Calculated properties

Compound & Symmetry & System & Theory & Remark & Result \\
\hline
a-HfO2 (6.7 OH/nm²) & - & reaction O-H* + HfI4 → O-HfI3* + HI at a full inhibitor layer of trimethoxy(propyl)silane (bound by Si(nPr)(OMe)3 + H* → SiC5H13O2* + CH4O; 2.5 per nm²), supercell area 1.19 nm², p_gas = 10 Pa & transition-state theory on r2SCAN+rVV10 & not checked against measurements; an unconfirmed saddle; one patch of a glass that a learned potential made; with estimated vibrations & activation energy of the reaction from the adsorbed state, from the local Arrhenius slope at 250 °C 0.61 eV; lg(A/s⁻¹) for the forward reaction of the adsorbed reactant, T = 250 °C 12.2; log k (base 10, k in s⁻¹) for the surface reaction from the adsorbed state at 250 °C 6.4; log10 of the rate constant of the reverse reaction in s⁻¹ at 250 °C 3.2; log10 of the probability of reaction per gas-surface collision at 250 °C -7.3 \\
cubic gallium arsenide & - & W at an interstitial site, charge 0, atom: As with 4 Ga at 2.44 to 2.50 Å and 1 W at 2.85 Å, 2.9 Å from the defect & r2SCAN & - & ground-state Bader charge of As -0.72 e; shift in the QTAIM atomic charge of As from its value in the defect-free crystal -0.05 e \\
wurtzite gallium nitride & P6_3mc, hexagonal & Mn at an interstitial site & r2SCAN & - & Q_Bader(Mn), q = +3 1.36 e; Q_Bader(Mn), q = +2 1.18 e; Q_Bader(Mn), q = +1 0.84 e; Q_Bader(Mn), q = 0 0.54 e \\
amorphous In-Ga-Zn oxide (In:Ga:Zn = 2:3:1) & - & Zn atom (neighbours O at 1.93, 1.96, 1.99 and 2.05 Å; nearest metal Ga at 2.98 Å), defect-free, quenched sample 2 & r2SCAN & not checked against measurements; a learned potential made the glass & Zn 1s XPS binding energy shift (initial-state approximation) referenced to the mean of all Zn sites in the defect-free film 0.13 eV \\
short-circuited IrAl(110)/ZrO2(001)/IrAl(110) capacitor with a ferroelectric Pca2_1 film & - & 8 cation planes thick, CsCl-type IrAl strained to fit the film, abrupt single-domain model, polarization counted from cubic fluorite, at the interface that the polarization points away from & r2SCAN+rVV10 & not checked against measurements; the film reconstructed here & interfacial Zr–Ir contact density (Zr in the film, Ir in the electrode) 11.3 per nm²; closest Zr(film)···Ir(electrode) contact 2.89 Å; interatomic distance averaged over Zr(film)···Ir(electrode) contacts 3.23 Å; interfacial Zr–Al contact density (Zr in the film, Al in the electrode) 12.5 per nm²; closest Zr(film)···Al(electrode) contact 3.04 Å; interatomic distance averaged over Zr(film)···Al(electrode) contacts 3.27 Å \\
gas-phase ZrH2Cl2 fragmenting into ZrHCl2 and atomic hydrogen & - & - & CCSD(T)//ωB97X-D3(BJ) & not checked against measurements & D_0 3.00 eV \\
pair of neutral Ti and Ge atoms in vacuum & - & lowest potential curve found, separated-atom asymptote set to zero & scalar-relativistic Hartree-Fock & not checked against measurements & pair potential V(r) at r = 0.6 Å 662.6 eV; pair potential V(r) at r = 0.7 Å 396.2 eV; pair potential V(r) at r = 0.8 Å 252.9 eV; pair potential V(r) at r = 0.9 Å 165.5 eV; pair potential V(r) at r = 1 Å 108.1 eV; pair potential V(r) at r = 1.1 Å 70.86 eV \\
orthorhombic InBa & Cmcm, orthorhombic & relaxed using the r2SCAN functional, c the shortest axis and b the longest & HSE06 & - & ρ₀λ product along a (constant mean free path approximation) 60.8 ×10⁻¹⁶ Ω m²; ρλ along the b axis at constant λ 71.9 ×10⁻¹⁶ Ω m²; c-axis ρ₀λ figure of merit in the constant-mean-free-path approximation 56.5 ×10⁻¹⁶ Ω m²; ρλ (constant λ, from direction-averaged σ) 62.4 ×10⁻¹⁶ Ω m² \\